Computed values

Hf3V2Ge3 (space group P63/mcm), (11-22) surface
functional: r²SCAN
E_vac − EF: 4.02 eV